Simulation summary

GaZr₄N₃ [P6₃/mmc, No. 194] by r2SCAN+rVV10 → net magnetic moment 0.00 μB/atom